Calculated properties

With DFT-HSE06, we obtain for AgC2O2 (P2_1/c) a calculated largest eigenvalue gap in the neighborhood of the Fermi level of 3.101 eV and a calculated energy gap between occupied and unoccupied states of 3.101 eV.
With DFT-PBEsol, we obtain for In8PoS7Se4 (P1) (middle pair) a calculated largest eigenvalue gap in the neighborhood of the Fermi level of 1.261 eV and a calculated energy gap between occupied and unoccupied states of 1.261 eV.